First-principles data

Pt2Pd3 in I4/mmm, Au-for-Pd substitution (next to 8 Pd and 4 Pt), 1 of 15 replaced
functional: HSE06 hybrid DFT
substitution energy: -0.06 eV

Cu3Au-type Pt3Sn, Ge-for-Sn substitution, 1 of 8 replaced
functional: DFT (PBEsol)
substitution energy: 0.68 eV

Mg9InSn2 in P4/mmm, Zn-for-In substitution, 1 of 4 replaced
functional: DFT (PBEsol)
substitution energy: 0.44 eV

Ba5Hf4S13 in I4/mmm, Pb-for-Ba substitution (site 2 of 3), 1 of 10 replaced
functional: optB88-vdW
remark: doubtful: it includes the strain energy of another functional's geometry
substitution energy: 4.52 eV

M-type gadolinium orthotantalate, Na-for-Gd substitution, 1 of 4 replaced
functional: DFT (PBEsol)
substitution energy: 9.31 eV

PbSnS2 in R3m, Ga-for-Sn substitution, 1 of 7 replaced
functional: MS-B86bl
remark: doubtful: it includes the strain energy of another functional's geometry
substitution energy: 0.60 eV

Ba2SiSe4 in P21/m, Sn substituting for Si, 1 in 4
functional: DFT (PBEsol)
substitution energy: 0.91 eV

Zr4Co7Ge6 in Im-3m, Ni-for-Ge substitution, 1 of 12 replaced
functional: r2SCAN meta-GGA
substitution energy: 1.52 eV

BiTe2 in C2/m, S-for-Te substitution (site 3 of 4), 1 of 24 replaced
functional: r2SCAN+D3(BJ)-ATM+SOC
remark: doubtful: it includes the strain energy of another functional's geometry
substitution energy: -0.11 eV

Zn2AlNO2 in Cmc21, Ga-for-Al substitution, 1 of 6 replaced
functional: r2SCAN+rVV10
remark: doubtful: it includes the strain energy of another functional's geometry
substitution energy: 2.38 eV

Heusler MnCo2Si, Hf-for-Co substitution, 1 of 16 replaced
functional: DFT (PBEsol)
substitution energy: 2.16 eV

MoVS3Se in P1, Ta-for-Mo substitution (next to 4 S and 2 Se), 1 of 4 replaced
functional: vdW-DF
remark: doubtful: it includes the strain energy of another functional's geometry
substitution energy: -0.78 eV

HfPd2Te6 in P-3m1, Mo-for-Pd substitution, 1 of 8 replaced
functional: PET-MAD-S 1.6 (machine-learned potential)
remark: doubtful: it includes the strain energy of another functional's geometry
substitution energy: 1.08 eV

RuIr2Co in I-4m2, Mn substituting for Ir (site 1 of 2), 1 in 16
functional: r2SCAN meta-GGA
remark: doubtful: it includes the strain energy of another functional's geometry
substitution energy: -1.17 eV

RuNi2Al3 in P-3m1, Si-for-Al substitution (next to 6 Ni and 2 Ru), 1 of 18 replaced
functional: PET-MAD-S 1.6 (machine-learned potential)
substitution energy: 0.47 eV

Sn6AsTe3S2 in C2/m, Ti-for-Sn substitution (site 1 of 2), 1 of 18 replaced
functional: r2SCAN meta-GGA
remark: doubtful: it includes the strain energy of another functional's geometry
substitution energy: -2.00 eV

Zr4SnSe5Te5 in P3m1, As substituting for Te (site 5 of 5), 1 in 15
functional: r2SCAN+D3(BJ)
substitution energy: 1.29 eV

Pd3B in Pnma, Au-for-Pd substitution (14-fold site), 1 of 24 replaced
functional: HSE06 hybrid DFT
substitution energy: 0.69 eV

Pt3In4 in R-3m, Mg substituting for In (7-fold site), 1 in 16
functional: PET-OMAD-S (machine-learned potential)
substitution energy: -0.30 eV

W3MoS3Te5 in P1, Cl-for-S substitution (site 3 of 3), 1 of 6 replaced
functional: rev-vdW-DF2
remark: doubtful: it includes the strain energy of another functional's geometry
substitution energy: 1.23 eV

TlInBr3 in R3, Ga-for-Tl substitution (site 1 of 2), 1 of 6 replaced
functional: DFT-LDA
remark: doubtful: it includes the strain energy of another functional's geometry
substitution energy: 0.62 eV

Ag in Fm-3m, Al substituting for Ag, 1 in 27
functional: DFT-LDA
remark: doubtful: it includes the strain energy of another functional's geometry
substitution energy: -0.41 eV

In6Al2P5As3 in P1, Si-for-Al substitution (next to 2 As and 2 P), 1 of 4 replaced
functional: r2SCAN meta-GGA
remark: doubtful
substitution energy: 2.03 eV

IrCo2Ga in F-43m, Zn substituting for Co (next to 4 Co and 4 Ir), 1 in 16
functional: optPBE-vdW
remark: doubtful: it includes the strain energy of another functional's geometry
substitution energy: -0.41 eV

WAl12 in Im-3, Na-for-Al substitution, 1 of 24 replaced
functional: PET-OMAD-S (machine-learned potential)
substitution energy: 1.45 eV

BaNiCu2 in R-3m, Pd substituting for Cu, 1 in 16
functional: DFT-LDA
remark: doubtful: it includes the strain energy of another functional's geometry
substitution energy: -0.79 eV

La5P4S in C2/m, As-for-P substitution (site 1 of 2), 1 of 12 replaced
functional: SG4
remark: doubtful: it includes the strain energy of another functional's geometry
substitution energy: 0.10 eV

Tl3BS3 in P21/m, Co-for-B substitution, 1 of 4 replaced
functional: HSE06 hybrid DFT
remark: doubtful: it includes the strain energy of another functional's geometry
substitution energy: 1.06 eV

CdZn3O4 in I-42m, Ga-for-Cd substitution, 1 of 4 replaced
functional: DFT (PBEsol)
substitution energy: -1.57 eV

fluorite-type PtSn2 in Fm-3m, Mn substituting for Sn, 1 in 16
functional: DFT-LDA
remark: doubtful: it includes the strain energy of another functional's geometry
substitution energy: 1.14 eV

yttrium disilicide in P6/mmm, Be-for-Si substitution, 1 of 16 replaced
functional: WC
remark: doubtful: it includes the strain energy of another functional's geometry
substitution energy: -0.63 eV

Ba4SrCa3 in P4/mmm, Na-for-Sr substitution, 1 of 4 replaced
functional: optB88-vdW
substitution energy: -0.08 eV